Calculated properties

When monoclinic ordered Hf₀.₅Ti₀.₅TaN₂ (P2/m, No. 10) is calculated with r2SCAN, the density of states within about 0.4 eV of the Fermi level is 0.390 states/eV per atom.

We ran WC on Ta3Nb3Sb2 (R32) (1 + 1 superlattice) and found that its density of states within about 0.4 eV of the Fermi level is 0.537 states/eV per atom.

When Sc2TaNbRu2Fe2 (Pma2) (2 + 2 superlattice) is calculated with PBE, the density of states within about 0.4 eV of the Fermi level is 0.452 states/eV per atom and the spin polarisation near the Fermi level is 19.59 %.

When rhombohedral ordered Hf₁.₅Zr₁.₅CN (R3, No. 146) (2 + 2 superlattice) is calculated with PBE, the density of states within about 0.4 eV of the Fermi level is 0.577 states/eV per atom.

We ran SCAN on fcc calcium (Fm3̄m, No. 225) and found that its density of states within about 0.4 eV of the Fermi level is 1.071 states/eV per atom.

We ran LDA on trigonal ordered GeSSe₀.₇₅Te₀.₂₅ (P3m1, No. 156) and found that its density of states within about 0.4 eV of the Fermi level is 0.286 states/eV per atom.

We ran r2SCAN on tetragonal TiCrN₂ (P4/mmm, No. 123) (1 + 1 superlattice) and found that its density of states within about 0.4 eV of the Fermi level is 0.304 states/eV per atom, its spin polarisation near the Fermi level is -16.92 % and its largest spin moment on one atom is 2.674 μB.

When hexagonal NbWSe₂S₂ (P6̄m2, No. 187) (2 + 2 superlattice) is calculated with GFN1-xTB (tight binding), the density of states within about 0.4 eV of the Fermi level is 0.573 states/eV per atom.